Mo2COS in Cmcm was studied in DFT (r2SCAN), where its net magnetic moment μ equals 0.00 μB per atom.
Within hybrid DFT (HSE06), CuGa3P2S2 in P-4m2 is found to have a calculated bandgap of 1.88 eV.
Within DFT (r2SCAN), Li3La4CuO4Te4 in P-42m is found to have a bulk modulus of 60 GPa.
Bi3SeBr7 in P3m1 was studied in hybrid DFT (HSE06), where its calculated minimum direct band gap equals 3.15 eV.
MgWO4·H2O in P-1 was studied in hybrid DFT (HSE06), where its calculated minimum direct band gap equals 6.58 eV and its calculated fundamental gap including spin–orbit effects equals 6.48 eV.
Within DFT (r2SCAN), NaBa8Al12SbO24 in Pm-3m is found to have a mass density of 3.59 g/cm³, a formation energy with respect to competing phases of -8 meV atom⁻¹ and a cohesive energy of 5.97 eV/atom.
Within DFT (r2SCAN), RuIr4 in I4/m is found to have a shear modulus μ of 246 GPa and a Young's modulus of 605 GPa.
ZrMo2C3 in P63/mmc was studied in DFT (r2SCAN), where its mass density equals 7.97 g/cm³, its cohesive energy equals 7.03 eV/atom and its density of states at the Fermi energy equals 0.173 per eV per atom.
Li3Zn4SbS8 in P-4 was studied in DFT (r2SCAN), where its bulk modulus equals 49 GPa.
Within DFT (r2SCAN), Y2CoSiI2 in R3m is found to have an atomic volume of 27.9 A^3/atom.
WMoO6 in P21/m was studied in r2SCAN+rVV10, where its bulk modulus equals 69 GPa.
Within r2SCAN+rVV10, KCu2AsS4 in I-42m is found to have a net magnetic moment μ of 0.00 μB per atom.
MgCr5S8 in I-4m2 was studied in DFT (r2SCAN), where its maximum local moment m_max equals 3.26 Bohr magnetons, its spontaneous magnetization equals 0.72 T and its min(E_non-FM) − E_FM equals 8 meV per magnetic atom.
Within DFT (r2SCAN), K2Lu2HfO6 in C2/m is found to have an average surface energy γ_avg of the Wulff particle of 0.68 J/m^2, a fractional area of the dominant set of symmetry-equivalent faces on the Wulff polyhedron of 40 %, a Wulff shape flatness of 1.79, a degree of elongation of the equilibrium particle shape of 1.05, a degree of sphericity of the equilibrium crystal habit of 0.81 and an energy of formation of a 5 nm nanocrystal of -3.127 eV/atom.
Within DFT (r2SCAN), LiNiAu6 in P4/mmm is found to have an atomic volume of 16.1 A^3/atom.
Within DFT (r2SCAN), FeN in F-43m is found to have a formation enthalpy of -0.16 eV/atom.
Bi24Cu7MnO48 in C2 was studied in r2SCAN+U, where its mass density equals 8.52 g/cm³ and its formation energy with respect to competing phases equals 83 meV atom⁻¹.
Within DFT (r2SCAN), Hf5InB8Bi in P3m1 is found to have a calculated bandgap of 0.00 eV.
Within DFT (r2SCAN), WC-type ZrSe in P-6m2 (no spin) is found to have an atomic volume of 20.1 A^3/atom.
InGaAs2 in P-42c was studied in DFT (r2SCAN), where its bulk modulus equals 64 GPa.
MgRhAl in Imm2 was studied in DFT (PBEsol), where its atomic volume equals 15.4 A^3/atom.
Within DFT (r2SCAN), Fe5Si in P-3m1 is found to have a formation enthalpy of -0.16 eV/atom.
Within DFT (r2SCAN), BaTbPt4 in F-43m is found to have an atomic volume of 19.9 A^3/atom.
Bi2Ge2S5 in P-3m1 was studied in hybrid DFT (HSE06), where its calculated minimum direct band gap equals 1.09 eV and its calculated fundamental gap including spin–orbit effects equals 0.69 eV.
Within DFT (r2SCAN), Ta8AsS in P4mm is found to have a mass density of 14.53 g/cm³, a formation energy with respect to competing phases of 55 meV atom⁻¹, a cohesive energy of 7.28 eV/atom and a density of states at the Fermi energy of 0.75 per eV per atom.
a Zr4Tl2C3(0001) slab in P-3m1 was studied in DFT (r2SCAN) (remark: on (0001), next to Tl), where its DFT-r2SCAN reaction barrier for H2 dissociation starting from the free molecule and clean surface equals 1.18 eV, its r2SCAN TS energy for H2 dissociation relative to the gas-phase molecule and clean surface equals 1.18 eV and its r2SCAN dissociative adsorption energy of H2 (adjacent fragments) equals 0.48 eV.
Within r2SCAN+rVV10, MgCdGe2AsP3 in P1 is found to have an ε_static (point-charge screening) of 12.1.
The (201) surface of RhAsSe in P213 was studied in DFT (r2SCAN), where its surface energy γ equals 1.39 J/m^2.
The (0001) surface of Rh2HfSn in P63/mmc was studied in DFT (r2SCAN), where its surface energy γ equals 1.83 J/m^2.
Within r2SCAN+rVV10, MgIn2Te4 in Pmn21 is found to have a bulk modulus of 27 GPa.
Within evGW0 from r2SCAN, wolframite-type ScTaO4 is found to have an evGW0 direct band gap of 6.70 eV.
The H_i defect in TiCo2Ni in P4/mmm was studied in DFT (r2SCAN), where its interstitial hydrogen binding energy equals 0.04 eV, its excess volume of the cell with one added H atom over the pristine cell equals 0.4 Å^3, its M_tot(host cell + one H atom) − M_tot(host cell) equals -0.98 Bohr magnetons and its net magnetic moment reduction caused by one added H atom equals 0.98 Bohr magnetons.